A free-standing 1.22 nm diameter [0001] nanowire of Ru (space group P63/mmc) (37 atoms per repeat) was studied in PBEsol on rescaled r²SCAN geometries (remark: this method missed its lab check on elements' work functions), where its work function equals 4.70 eV.